Simulation summary

LuPt2Ni (space group P4/mmm) / PET-OMat-S (machine-learned potential) / incompressibility: 165 GPa